First-principles data

We ran PBEsol on Ti2VC3 (P63/mmc) and found that its volume is 9.5 Å³ per atom. We ran r²SCAN on HgGe<sub>5</sub>Si<sub>2</sub>SbAs (Imm2) and found that its energy of formation is 0.07 eV per atom. We ran r²SCAN on Mg<sub>4</sub>V<sub>6</sub>N<sub>12</sub>Te (I-43m) and found that its volume is 15.5 Å³ per atom. When Ni<sub>2</sub>VO<sub>4</sub>F (P2<sub>1</sub>/c) is calculated with r²SCAN+U, the calculated band gap is 3.07 eV. When ordered TaSb<sub>0.5</sub>As<sub>0.5</sub> (P-6m2) is calculated with HSE06, intrinsic part, bands filled at 300 K, the spin Hall conductivity in HSE06 is -349 ħ/e S/cm and the spin Hall conductivity in HSE06 with the spin along its own flow is 35 ħ/e S/cm. When MgGaCrO<sub>4</sub> (P4<sub>1</sub>22) is calculated with r²SCAN+U, the net moment is 0.00 μB per atom. When KBiGaNbO6 (Pma2) is calculated with a learned potential, on a structure that the potential relaxed and DFT didn't, the volume by a learned potential, on a structure that it relaxed and DFT didn't is 12.52 Å³ per atom, the formation energy by a learned potential, on a structure that it relaxed and DFT didn't is -2.204 eV per atom and the energy above rivals by a learned potential, on a structure that it relaxed and DFT didn't is 52 meV per atom. When Ca<sub>5</sub>Y<sub>3</sub>Cu<sub>8</sub>O<sub>16</sub> (P4/mmm) is calculated with r²SCAN, the density is 5.45 g/cm³, the energy above competing phases is 87 meV/atom, the cohesive energy is 5.26 eV/atom and the states at Fermi level is 0.15 per eV per atom. We ran r²SCAN on the Cs<sub>6</sub>TlGaSb<sub>4</sub> (101) surface (P-1) and found that its ionization potential is 2.54 eV. We ran HSE06 on ordered CuBTe<sub>0.25</sub>Se<sub>1.75</sub> (P1) and found that its electronic permittivity is 7.85, its lowest optical vibration at Γ is 67 cm⁻¹ and its highest vibration at Γ, with the longitudinal shift is 646 cm⁻¹. We ran derived from AMSET without the carriers' screening of phonons (r²SCAN's bands fitted to HSE06's, with spin-orbit coupling), and from the phonons' Boltzmann equation (r²SCAN+U) on Cu<sub>2</sub>MoO<sub>4</sub> (C2/c) (temperature: 300) and found that its peak figure of merit with electrons at 900 K for the lattice scaled from 300 K is 0.44. When LaAc<sub>2</sub>BiThO<sub>4</sub>Te (P4/nmm) is calculated with HSE06, the calculated least direct gap is 1.04 eV, the density is 8.78 g/cm³ and the energy above competing phases is 75 meV/atom.